Simulation summary

We ran Boltzmann equation in r2SCAN on monoclinic MgCd2ZnSb4 (P21) (temperature: 300) and found that its mean κ_lat at T = 300 K obtained by solving the phonon Boltzmann equation with r2SCAN force constants is 1.18 W/(m K), its minimum over directions of the lattice thermal conductivity κl at 300 K from r2SCAN Boltzmann transport is 1.03 W/(m K), its ratio of maximum to minimum directional lattice thermal conductivity at 300 K from the Boltzmann transport equation with the r2SCAN functional is 1.27, its mean ratio of phonon line width to phonon frequency at 300 K (DFT-BTE, r2SCAN) is 4.04 % and its off-diagonal fraction κOD/κL at 300 K (BTE, r2SCAN) is 10.54 %.

We ran Boltzmann equation in r2SCAN+rVV10 on WMoS4 (P-3m1) (temperature: 300) and found that its mean κ_lat at T = 300 K obtained by solving the phonon Boltzmann equation with r2SCAN force constants is 102.57 W/(m K), its minimum over directions of the lattice thermal conductivity κl at 300 K from r2SCAN Boltzmann transport is 1.35 W/(m K), its lattice thermal conductivity anisotropy κ_max/κ_min at 300 K (dispersion-corrected r2SCAN) is 113.9, its mean phonon Γ/ω (r2SCAN+vdW, 300 K) is 0.2 % and its off-diagonal fraction κOD/κL at 300 K (BTE, r2SCAN) is 0.12 %.

When orthorhombic ScOBr (Pmmn) (temperature: 300) is calculated with Boltzmann equation in r2SCAN+rVV10, the mean κ_lat at T = 300 K obtained by solving the phonon Boltzmann equation with r2SCAN force constants is 5.71 W/(m K), the minimum over directions of the lattice thermal conductivity κl at 300 K from r2SCAN Boltzmann transport is 0.59 W/(m K), the lattice thermal conductivity anisotropy κ_max/κ_min at 300 K (dispersion-corrected r2SCAN) is 14.9, the mean phonon Γ/ω (r2SCAN+vdW, 300 K) is 2.7 % and the off-diagonal fraction κOD/κL at 300 K (BTE, r2SCAN) is 3.00 %.

When sulvanite-type Cu3TaTe4 (temperature: 300) is calculated with Boltzmann equation in r2SCAN, the mean κ_lat at T = 300 K obtained by solving the phonon Boltzmann equation with r2SCAN force constants is 4.42 W/(m K), the minimum over directions of the lattice thermal conductivity κl at 300 K from r2SCAN Boltzmann transport is 4.42 W/(m K), the ratio of maximum to minimum directional lattice thermal conductivity at 300 K from the Boltzmann transport equation with the r2SCAN functional is 1.00, the mean ratio of phonon line width to phonon frequency at 300 K (DFT-BTE, r2SCAN) is 1.24 % and the off-diagonal fraction κOD/κL at 300 K (BTE, r2SCAN) is 0.98 %.

Experiment gives Al2SiO4F2 (topaz, Pnma) a thermal conductivity of 23.4 W/(m K) (273 K, mineral). When tetragonal Al2SiO4F2 (P42/mnm) (temperature: 300, grain: 20) is calculated with Boltzmann equation in r2SCAN, the mean κ_lat at T = 300 K obtained by solving the phonon Boltzmann equation with r2SCAN force constants is 24.53 W/(m K), the minimum over directions of the lattice thermal conductivity κl at 300 K from r2SCAN Boltzmann transport is 22.98 W/(m K), the ratio of maximum to minimum directional lattice thermal conductivity at 300 K from the Boltzmann transport equation with the r2SCAN functional is 1.10, the mean ratio of phonon line width to phonon frequency at 300 K (DFT-BTE, r2SCAN) is 0.76 %, the off-diagonal fraction κOD/κL at 300 K (BTE, r2SCAN) is 2.81 % and the average lattice thermal conductivity at 300 K for a grain size of 20 nm (r2SCAN) is 11.0 W/(m K).

When Ge2SeS (Pmc21) (temperature: 300) is calculated with Boltzmann equation in r2SCAN+rVV10, the mean κ_lat at T = 300 K obtained by solving the phonon Boltzmann equation with r2SCAN force constants is 4.84 W/(m K), the minimum over directions of the lattice thermal conductivity κl at 300 K from r2SCAN Boltzmann transport is 1.59 W/(m K), the ratio of maximum to minimum directional lattice thermal conductivity at 300 K from the Boltzmann transport equation with the r2SCAN functional is 6.00, the mean ratio of phonon line width to phonon frequency at 300 K (DFT-BTE, r2SCAN) is 1.22 % and the off-diagonal fraction κOD/κL at 300 K (BTE, r2SCAN) is 2.94 %.

When tetragonal RaNd2BeO5 (I4/mcm) (temperature: 300) is calculated with Boltzmann equation in r2SCAN, the mean κ_lat at T = 300 K obtained by solving the phonon Boltzmann equation with r2SCAN force constants is 5.12 W/(m K), the lowest directional κL at 300 K (r2SCAN) is 4.90 W/(m K), the ratio of maximum to minimum directional lattice thermal conductivity at 300 K from the Boltzmann transport equation with the r2SCAN functional is 1.12, the mean ratio of phonon line width to phonon frequency at 300 K (DFT-BTE, r2SCAN) is 2.28 % and the off-diagonal fraction κOD/κL at 300 K (BTE, r2SCAN) is 8.19 %.

When rhombohedral ordered Mg0.5Zn0.5O (R-3m) (temperature: 300, grain: 20) is calculated with Boltzmann equation in r2SCAN, the mean κ_lat at T = 300 K obtained by solving the phonon Boltzmann equation with r2SCAN force constants is 11.52 W/(m K), the minimum over directions of the lattice thermal conductivity κl at 300 K from r2SCAN Boltzmann transport is 9.97 W/(m K), the ratio of maximum to minimum directional lattice thermal conductivity at 300 K from the Boltzmann transport equation with the r2SCAN functional is 1.23, the mean ratio of phonon line width to phonon frequency at 300 K (DFT-BTE, r2SCAN) is 2.80 %, the off-diagonal fraction κOD/κL at 300 K (BTE, r2SCAN) is 4.00 % and the lattice contribution to the thermal conductivity κ_lat (300 K, 20 nm grains, r2SCAN) is 6.00 W/(m K).